First-principles data

Calculations on the (110) surface of Ir$_4$Rh$_4$Ni (I4/mmm, no. 139) (11.3 Å thick) with r²SCAN yield a density of states within about 0.2 eV of the Fermi level of 1.239 states/eV per atom.
With LDA, we obtain for the (101) surface of Mg$_2$Pd (I4/mcm, no. 140) (10.5 Å thick) a density of states within about 0.2 eV of the Fermi level of 0.439 states/eV per atom.
Calculations on the (11-20) surface of In6Sn (R-3) (14.0 Å film) with HSE06 (remark: doubtful) yield a density of states within about 0.2 eV of the Fermi level of 0.330 states/eV per atom.
Calculations on the (100) surface of LaZnNiGe$_2$ (I$\bar{4}$m2, no. 119) (8.3 Å thick) with r²SCAN yield a density of states within about 0.2 eV of the Fermi level of 0.528 states/eV per atom.
With HSE06, we obtain for a (11$\bar{2}$0) slab of MoRuGe (≈8-Å-thick layer, indices in the ordered crystal's lattice basis) a density of states within about 0.2 eV of the Fermi level of 0.664 states/eV per atom.
With HSE06, we obtain for the (101) surface of Ca$_5$PdAg$_4$ (P4/mmm, no. 123) (10.6 Å thick) a density of states within about 0.2 eV of the Fermi level of 0.439 states/eV per atom.
Calculations on the (100) surface of ZrAu$_3$ (Pmmn, no. 59) (7.2 Å thick) with r²SCAN yield a density of states within about 0.2 eV of the Fermi level of 0.824 states/eV per atom.
Calculations on the (11$\bar{2}$0) surface of TaTi$_2$SiC$_4$ (P3m1, no. 156) (4.9 Å thick) with PBEsol yield a density of states within about 0.2 eV of the Fermi level of 0.215 states/eV per atom.